Calculated properties

Calculations on Nb₃V₄Sn₂ [P3̄m1, No. 164] with r2SCAN+SOC yield a density of states within about 0.2 eV of the Fermi level of 1.049 states/eV per atom.